Calculated properties

* Co$_{2}$Pd (P-3m1), +0.75% biaxial strain in the (0001) plane: LDA net spin moment 1.21 μB per atom
* CrCsF$_{6}$K (P6$_{3}$mc): PBE+U net spin moment 0.22 μB per atom
* AuF$_{6}$K$_{2}$Mn (Fm-3m), on the lattice of K2AgMnF6: PBE net spin moment 0.40 μB per atom
* AsFe$_{6}$Sn (P-6m2), -1% biaxial strain in the (0001) plane: PBE net spin moment 1.78 μB per atom
* monoclinic Hf1 Nb1 O8 V2 (#12), spins alternating (110) planes: LDA net spin moment 0.00 μB per atom
* MoNbO$_{5}$ (Amm2), -0.75% biaxial strain in the (001) plane: PBE (remark: doubtful) net spin moment 0.05 μB per atom
* Fe3PdNi2 (C2/m): WC net spin moment 1.61 μB per atom
* Cr$_{2}$I$_{2}$OS (Pmm2): r2SCAN+rVV10 net spin moment 1.00 μB per atom
* Co5Cu (P-62m), +3.6% uniaxial strain along [1-100]: PBEsol net spin moment 1.38 μB per atom
* Mg2CrO4 (I4/mmm): PBE net spin moment 0.28 μB per atom
* Y3Ni13B2 (P6/mmm), at 1.5 GPa: LDA net spin moment 0.00 μB per atom [experimental value: Y3Ni13B2 (phase not stated) at ambient pressure: saturation moment per atom 0.0139 μB (5 K, in 5 T, weak ferromagnetism)]
* NbO$_{4}$V (Cmmm), +2% biaxial strain in the (100) plane, other dimensions held: PBE net spin moment 0.33 μB per atom
* PtS$_{8}$VW$_{2}$ (P3m1), at 1 GPa: PBE+D3(BJ) net spin moment 0.02 μB per atom
* Co2Pt2PbGe (P-6m2): r2SCAN net spin moment 0.60 μB per atom
* manganese metagermanate ilmenite, +0.8% biaxial strain in the (0001) plane: PBEsol net spin moment 0.00 μB per atom
* BiMn$_{2}$MoO$_{8}$ (C2/m): r2SCAN net spin moment 0.58 μB per atom